PBEsol predicts that neutral V(Ni) (site 4 of 4) in tetragonal Hf-Ni-Al compound Hf2Ni9Al (P4/mmm, No. 123) (relative to the pure elements, supercell of 48 atoms) has a ΔEf of 1.78 eV. PBEsol+DMFT gives tetragonal Ti-Au compound Ti2Au3 (I4/mmm, No. 139) a highest long-lived on-site d-electron moment in the paramagnetic (PM) phase of 0.442 μB, a maximum instantaneous local moment of a d shell of 1.699 μB and a quasiparticle mass enhancement factor m*/mb of 1.392. HSE06 gives AgGa6 (P4/mmm) a D(E) averaged from about 0.4 eV below to about 0.4 eV above EF of 0.324 states/eV per atom. HSE06 gives a (10-10)-oriented slab of Au-Al compound Au5Al (thickness ≈ 13 Å, indexed as {11-20} in the underlying hexagonal cell, Ag substituted for the outermost Au) an electron work function of 4.18 eV. r²SCAN predicts that a neutral As interstitial in GaAlAs2 (Pm) (48-atom cell, from the pure elements) has a ΔEf of 3.66 eV. HISS predicts that the (1 0 0) facet of tetragonal yttrium iron germanide (YFe2Ge2) (I4/mmm, No. 139) (film 7.9 angstroms in thickness) (remark: doubtful: it includes the strain energy of another functional's geometry) has a specific surface energy of 0.35 J m-2. optB88-vdW predicts that orthorhombic Pt-In compound Pt5In (Cmmm, No. 65) (remark: doubtful: it includes the strain energy of another functional's geometry) has a ΔEf of -0.20 eV/atom. HSE06 gives P(Se) (site 5 of 8) in trigonal tantalum tin platinum selenide (TaSn2PtSe8) (P3m1, No. 156) (1 in every 32 substituted) (remark: doubtful: it includes the strain energy of another functional's geometry) a substitutional energy of 1.05 eV.